{"compound": "Cs3SbTe3", "space_group": "R3m", "system": "Pb substituting for Sb, 1 in 4", "method": "DFT-PBEsol", "net spin magnetization integrated over the cell [Bohr magnetons]": 0.990, "maximum atom-resolved spin moment [Bohr magnetons]": 0.128}
{"compound": "Rh4Cu3NiAl4", "space_group": "Amm2", "method": "N12", "remark": "doubtful: this method may have relaxed the cell to another structure than the given one", "mean density of states in a window of roughly ±0.4 eV centred on EF [states/eV per atom]": 0.523, "ΔE_mix vs. Fmmm RhCuAl and Fmmm RhNiAl [meV per atom]": 2.025}
{"compound": "Ca2Pd2Cu", "space_group": "Immm", "system": "(100) surface, 8.5 Å film", "method": "HISS", "remark": "doubtful: it includes the strain energy of another functional's geometry", "surface energy [J/m2]": 0.93}
{"compound": "RbAgO2", "space_group": "Pmmm", "system": "F substituting for O, 1 in 16", "method": "SevenNet-0 (machine-learned potential)", "substitutional energy [eV]": -1.85}
{"compound": "VRh3Ga2", "space_group": "P4/mmm", "system": "In-for-Ga substitution, 1-in-8 replacement", "method": "DFT (r2SCAN)", "mean density of states in a window of roughly ±0.4 eV centred on EF [states/eV per atom]": 0.578}
{"compound": "Pb2ZrNbO6", "space_group": "R3m", "system": "In-for-Pb substitution (site 1 of 2), 1-in-8 replacement", "method": "DFT-PBEsol", "mean density of states in a window of roughly ±0.4 eV centred on EF [states/eV per atom]": 0.303}
{"compound": "CdPbAsSb", "space_group": "Cm", "method": "r²SCAN+rVV10+SOC", "mean density of states in a window of roughly ±0.4 eV centred on EF [states/eV per atom]": 0.150}
{"compound": "Ba2SrCa", "space_group": "Cm", "system": "Zr substituting for Ca, 1 in 9", "method": "DFT-PBEsol", "remark": "doubtful: a missing or small moment may come from starting with too little spin, or none", "substitutional energy [eV]": 2.34}
{"compound": "InSbGeTe4", "space_group": "R3m", "method": "hybrid DFT (HSE06)", "calculated min. direct gap [eV]": 1.026, "harmonic average of the effective mass of holes over crystal directions [m_0]": 0.266}
{"compound": "Zr5P2Se4", "space_group": "C2/m", "system": "neutral P self-interstitial, supercell size: 33 atoms, reference: pure elements", "method": "r²SCAN+D3(BJ)", "remark": "doubtful", "E_form [eV]": 2.06}
{"compound": "(010) K2PdS2 surface", "space_group": "Cmc2_1", "system": "17.2 Å thin film", "method": "HISS+SOC", "calculated min. direct gap [eV]": 2.186}
{"compound": "(100) Y3Sn7 surface", "space_group": "Cmmm", "system": "4.4 Å thin film", "method": "DFT (LDA)", "remark": "doubtful", "mean density of states in a window of roughly ±0.2 eV centred on EF [states/eV per atom]": 0.382}